Calculated properties

| Crystal | Symmetry | Case | Method | Remark | Result |
|---|---|---|---|---|---|
| CsScCdCl6 | P312 | (11-20) surface, 6.7 Å film | HSE | - | surface formation energy 0.13 J/m^2 |
| zirconium iron phosphide ZrFe6P4 | P-6m2, #187 | Va_Fe⁰ (12-fold site), 33-atom supercell, referenced to the pure elements | DFT-LDA | doubtful: it includes the strain energy of another functional's geometry | E_form 1.76 eV |
| Sr3Au4Al2 intermetallic | C2/m, #12 | (010) slab, t_film = 6.9 Å | HISS | - | N(E) within ~0.2 eV of EF 0.423 states/eV per atom |
| C15 terbium dialuminide | - | - | HSE | doubtful: the run may have ended in a false, metastable or unconverged electronic or spin state | N(E) within ~0.4 eV of EF 1.199 states/eV per atom; degree of spin polarisation around EF -75.59 %; highest spin magnetic moment among all atomic sites 6.690 Bohr magnetons |
| calcium gallium oxide Ca2Ga2O5 | Ima2, #46 | Pb_Ca, 1/8 substitution | GGA-PBEsol | - | theoretical width of the largest electronic gap close to EF 2.310 eV; theoretical ε(lowest unoccupied) − ε(highest occupied) 2.310 eV |
| SbAt3 | R-3, #148 | freestanding sheet, 2-layer stack | optB88-vdW | - | harmonic average of the effective mass of holes over crystal directions 1.727 m_e |
| cesium zinc bromide CsZnBr3 | C2/m, #12 | (001) slab, t_film = 17.4 Å | HSE | - | surface formation energy 0.05 J/m^2 |
| FeNiGa2 intermetallic | P4/mmm, #123 | - | PBEsol+DMFT | - | largest paramagnetic-state d-shell local moment at long times 0.463 Bohr magnetons; largest instantaneous d-shell moment m_inst 1.766 Bohr magnetons |
| ErV2Ga4 intermetallic | I4/mmm, #139 | - | r²SCAN | doubtful: it includes the strain energy of another functional's geometry | formation energy from the elements -0.51 eV per atom |
| magnesium vanadium zinc oxide Mg6VZnO8 | P4/mmm, #123 | Cl_O (next to 2 Mg, 2 V and 2 Zn), with 6.25% chlorine | PBEsol+DMFT | - | largest paramagnetic-state d-shell local moment at long times 2.903 Bohr magnetons; largest instantaneous d-shell moment m_inst 2.981 Bohr magnetons |
| lanthanum copper oxide La2Cu2O5 | Pbam, #55 | (010) slab, t_film = 15.6 Å | GGA-PBEsol | - | theoretical bandgap energy 0.00 eV |
| yttrium nickel germanide YNiGe | Pnma, #62 | Ni_Ge⁰, calculated in a cell of 24 atoms | HSE | - | N(E) within ~0.4 eV of EF 0.423 states/eV per atom |
| NiAg2Al5 | R3m | (11-20) surface, 5.7 Å film | EAM (force field) | doubtful: the cells may differ in a second way, such as a distortion that only some of them made, so their differences needn't come from the stated change | surface formation energy 1.16 J/m^2 |
| Ru4Co intermetallic | R-3m, #166 | (0001) slab, t_film = 10.6 Å | r²SCAN | doubtful | total magnetic moment per atom 0.37 μ_B/atom |
| barium gold silicide BaAu3Si | C2/m, #12 | Si_Au⁰ (8-fold site), calculated in a cell of 30 atoms | GGA-PBEsol | - | N(E) within ~0.4 eV of EF 0.389 states/eV per atom |
| calcium mercury iodide CaHgI2 | R-3m, #166 | (11-20) slab, t_film = 6.6 Å | HSE | - | valence band maximum below the vacuum level 6.21 eV |